DFT results

Ti₂Ni₄SnGa (space group P4/mmm) / AM05 / near-Fermi-level density of states (DOS, window half-width ≈ 0.2 eV): 0.881 states/eV per atom
Ge2PN3 (space group P21) / DD-RSH-CAM / calculated band gap: 1.85 eV